Crystal  Symmetry  Theory  Remark  Formation energy from the elements [eV/atom]
Co₆ZnGaPb₄  P6/mmm  AM05  doubtful: it includes the strain energy of another functional's geometry  0.27